Simulation summary

[LDA] ordered ScSe0.5Te0.5 (P63/mmc, no. 194): formation energy = -1.47 eV per atom
[optB88-vdW] InPd2Au3 (P-6m2, no. 187): formation energy = -0.11 eV per atom
[RPA@r2SCAN] AlNi2Ti (P4/mmm, no. 123): formation energy = -0.48 eV per atom
[PBEsol] TiPd5Sb (P4/mmm): formation energy = -0.54 eV per atom